Computed values

Crystal; System; Theory; Remark; Result
amorphous InGaZnO4 (cooled at 270 K/ps); "In atom (neighbours O at 2.07, 2.15, 2.15, 2.20, 2.23 and 2.31 Å; nearest metal Ga at 2.99 Å; 4.33 Å from the defect) at interstitial H (charge 0; as H on metal; nearest metals Zn at 1.7 Å, Zn at 1.9 Å, In at 2.7 Å, Ga at 2.9 Å and Ga at 3.1 Å)"; LAK on r2SCAN geometries; "a learned potential made the glass; the structure isn't a minimum in HSE06; this form is never the stable one in HSE06"; "s contribution to the local spin moment in the PAW sphere -0.001 electrons; p-orbital spin population in the atom's PAW sphere 0.000 electrons; net spin of d character in the atom's projector augmented-wave sphere 0.001 electrons"
amorphous multicomponent oxide with In, Ga and Zn cations in a mole ratio of 2:1:2; "In atom (neighbours O at 2.14, 2.15, 2.17, 2.24 and 2.27 Å; nearest metal Zn at 3.13 Å; 4.27 Å from the defect) at interstitial H (charge 0; as H on metal; nearest metals Zn at 1.7 Å, Ga at 3.0 Å, Zn at 3.4 Å, In at 3.4 Å and In at 3.5 Å)"; LAK on r2SCAN geometries; "a learned potential made the glass; the structure isn't a minimum in HSE06; this form is never the stable one in HSE06"; "s contribution to the local spin moment in the PAW sphere -0.001 electrons; p-orbital spin population in the atom's PAW sphere 0.000 electrons; net spin of d character in the atom's projector augmented-wave sphere 0.001 electrons"
amorphous multicomponent oxide with In, Ga and Zn cations in a mole ratio of 1:4:1; "O atom (neighbours Ga at 1.81 Å (which has 4 O), Zn at 1.92 Å (4 O), Zn at 1.98 Å (5 O); 2.43 Å from the defect) at interstitial H (charge 0; as H on metal; nearest metals Zn at 1.7 Å, Zn at 1.8 Å, Ga at 2.9 Å, Ga at 3.0 Å and In at 3.1 Å)"; HSE06 on r2SCAN geometries; "a learned potential made the glass; the structure isn't a minimum in HSE06; this form is never the stable one in HSE06"; "s contribution to the local spin moment in the PAW sphere 0.005 electrons; p-orbital spin population in the atom's PAW sphere 0.107 electrons"
amorphous GaZnO_x (Ga/Zn = 1/1); "Ga atom (neighbours O at 1.80, 1.82 and 1.84 Å; nearest metal Zn at 2.77 Å; 1.89 Å from the defect) with the most spin in its sphere at an O vacancy (charge +1; the missing O was bonded to 2 Ga and 2 Zn; nearest metals Ga at 1.9 Å, Zn at 1.9 Å, Zn at 2.5 Å, Zn at 3.0 Å and Ga at 3.1 Å)"; LAK on r2SCAN geometries; "a learned potential made the glass; this form is never the stable one in HSE06"; "s contribution to the local spin moment in the PAW sphere 0.049 electrons; p-orbital spin population in the atom's PAW sphere 0.061 electrons; net spin of d character in the atom's projector augmented-wave sphere 0.015 electrons"
amorphous multicomponent oxide with In, Ga and Zn cations in a mole ratio of 3:1:2; "In atom (neighbours O at 2.05, 2.10, 2.11, 2.19 and 2.21 Å; nearest metal Zn at 2.98 Å; 5.01 Å from the defect) at an O vacancy holding one H (charge 0; as H on metal; the missing O was bonded to 3 In and 1 Ga; nearest metals In at 2.0 Å, Ga at 2.1 Å, In at 2.2 Å, In at 2.3 Å and Zn at 3.2 Å)"; LAK on r2SCAN geometries; "a learned potential made the glass; it may ionize in a larger cell; this form is never the stable one in HSE06"; "s contribution to the local spin moment in the PAW sphere 0.002 electrons; p-orbital spin population in the atom's PAW sphere 0.002 electrons; net spin of d character in the atom's projector augmented-wave sphere 0.000 electrons"
amorphous In-Ga-Zn oxide (In:Ga:Zn = 1:3:2); "In atom (neighbours O at 2.07, 2.07, 2.12, 2.18 and 2.21 Å; nearest metal Zn at 3.03 Å; 4.06 Å from the defect) at an O vacancy (charge +1; the missing O was bonded to 2 In, 1 Ga and 1 Zn; nearest metals In at 1.7 Å, Ga at 1.8 Å, Zn at 2.6 Å, In at 2.6 Å and Ga at 3.7 Å)"; HSE06 on r2SCAN geometries; "a learned potential made the glass; this form is never the stable one in HSE06"; "s contribution to the local spin moment in the PAW sphere -0.001 electrons; p-orbital spin population in the atom's PAW sphere -0.001 electrons; net spin of d character in the atom's projector augmented-wave sphere 0.001 electrons"
amorphous Ga2O3 (a-Ga2O3); "Ga atom (neighbours O at 1.90, 2.01, 2.01, 2.05 and 2.18 Å; H at 1.73 Å; nearest metal Ga at 2.96 Å; 1.73 Å from the defect) at an O vacancy holding one H (charge 0; as H on metal; the missing O was bonded to 3 Ga; nearest metals Ga at 2.2 Å, Ga at 2.4 Å, Ga at 2.6 Å, Ga at 3.1 Å and Ga at 3.3 Å)"; r2SCAN; "a learned potential made the glass; this form is never the stable one in HSE06"; "s contribution to the local spin moment in the PAW sphere 0.002 electrons; p-orbital spin population in the atom's PAW sphere 0.002 electrons; net spin of d character in the atom's projector augmented-wave sphere 0.002 electrons"
amorphous multicomponent oxide with In, Ga and Zn cations in a mole ratio of 1:3:6; "H atom (neighbours Ga at 1.61 Å (which has 4 O), Zn at 1.81 Å (4 O); nearest O at 2.32 and 2.48 Å) at an O vacancy holding one H (charge 0; as H on metal; the missing O was bonded to 1 Ga and 3 Zn; nearest metals Zn at 1.5 Å, Ga at 2.1 Å, Zn at 2.6 Å, Zn at 3.1 Å and Ga at 3.2 Å)"; r2SCAN; "a learned potential made the glass; this form is never the stable one in HSE06"; s contribution to the local spin moment in the PAW sphere 0.002 electrons
amorphous multicomponent oxide with In, Ga and Zn cations in a mole ratio of 1:1:2; "H atom (neighbours Ga at 1.66 Å (which has 4 O), In at 2.17 Å (4 O); nearest O at 2.38 and 2.51 Å) at an O vacancy holding one H (charge 0; as H on metal; the missing O was bonded to 2 Ga and 1 Zn; nearest metals Ga at 1.9 Å, Zn at 2.5 Å, Ga at 2.7 Å, Zn at 3.1 Å and Zn at 3.2 Å)"; r2SCAN; "a learned potential made the glass; this form is never the stable one in HSE06"; s contribution to the local spin moment in the PAW sphere 0.004 electrons
amorphous In-Ga-Zn oxide (In:Ga:Zn = 2:1:3); "In atom (neighbours O at 2.12, 2.12, 2.25, 2.27, 2.30 and 2.31 Å; nearest metal Zn at 3.10 Å; 5.13 Å from the defect) at an O vacancy (charge +1; the missing O was bonded to 1 In, 1 Ga and 1 Zn; nearest metals Ga at 2.0 Å, Zn at 2.2 Å, In at 2.3 Å, In at 2.9 Å and Zn at 3.2 Å)"; HSE06 on r2SCAN geometries; "a learned potential made the glass; this form is never the stable one in HSE06"; "s contribution to the local spin moment in the PAW sphere 0.004 electrons; p-orbital spin population in the atom's PAW sphere 0.001 electrons; net spin of d character in the atom's projector augmented-wave sphere 0.001 electrons"
amorphous GaZnO_x (Ga/Zn = 1/5); "O atom (neighbours Ga at 1.80 Å (which has 3 O), Zn at 1.94 Å (4 O), Zn at 2.00 Å (5 O); 3.05 Å from the defect) at an O vacancy (charge +1; the missing O was bonded to 2 Ga and 1 Zn; nearest metals Ga at 1.4 Å, Ga at 1.7 Å, Zn at 2.6 Å, Zn at 3.1 Å and Zn at 3.2 Å)"; LAK on r2SCAN geometries; "a learned potential made the glass; the structure isn't a minimum in HSE06; this form is never the stable one in HSE06"; "s contribution to the local spin moment in the PAW sphere 0.003 electrons; p-orbital spin population in the atom's PAW sphere 0.066 electrons"
amorphous multicomponent oxide with In, Ga and Zn cations in a mole ratio of 4:2:3; "Zn atom (neighbours O at 1.92, 1.97, 2.10 and 2.38 Å; H at 1.78 Å; nearest metal Zn at 2.72 Å; 1.78 Å from the defect) at interstitial H (charge 0; as H on metal; nearest metals Zn at 1.8 Å, Ga at 2.6 Å, Zn at 2.8 Å, In at 2.8 Å and In at 3.1 Å)"; HSE06 on r2SCAN geometries; "a learned potential made the glass; the structure isn't a minimum in HSE06; this form is never the stable one in HSE06"; "s contribution to the local spin moment in the PAW sphere 0.006 electrons; p-orbital spin population in the atom's PAW sphere 0.023 electrons; net spin of d character in the atom's projector augmented-wave sphere 0.036 electrons"